Calculated properties

Formula	Symmetry	Theory	Result
Sc₂CCl₂	R-3m	rev-vdW-DF2	interlayer slip barrier per unit area 0.97 meV Å⁻²; interlayer sliding barrier (at the harder gap if there are two) 0.97 meV Å⁻²
Lu₂Se₃	P-1	HSE	calculated minimum direct energy gap 2.78 eV